Hf2TcRh (space group Fm-3m, no. 225) by r²SCAN => surface energy of the most stable facet and termination 2.06 J/m², work function ϕ of the energetically favoured termination of the easiest-to-form crystal face 4.33 eV
Mg2HgS3 (space group Cmc21), (010) surface by r²SCAN => surface energy σ 0.5 J/m²
BaGd2Si3O10 (space group P21/m) by r²SCAN+U ΔSCF, scaled to measurement => estimated E_abs (Ce³⁺, lowest 4f→5d) 3.74 eV
Sc6CN2 (space group C2/m), (20-1) surface by PET-MAD => machine learning force field (MLFF) energy of nondissociative N2 adsorption at MLFF-relaxed geometries -3.11 eV
V3MoO6 (space group R3, no. 146) by HSE06 (on a learned potential's structures, which DFT didn't relax again where its forces were small, with any size correction from that potential's own relaxations, and in HSE06's lattice) => HSE06 migration barrier of interstitial Cu along the lowest-energy path 2.023 eV
MgMo2O4 (space group Fd-3m) by r²SCANh => calculated lowest direct bandgap 2.49 eV, calculated electronic band gap E_g with SOC included 2.48 eV, ρ_calc 5.70 g/cc, formation energy with respect to competing phases 119 meV per atom
AlSi2P (space group I-42d, no. 122) by the study of doping limits (r²SCAN, against HSE06's band edges) => p-type doping limit relative to the valence band maximum 0.66 eV, n-type dopability limit below the conduction-band minimum (CBM) 0.217 eV
Ta4MoAs4 (space group I4/m, no. 87) by r²SCAN => ρ_calc 11.32 g/cc, formation energy with respect to competing phases -12 meV per atom, E_coh 6.01 eV per atom, N(E_F) 0.30 per eV per atom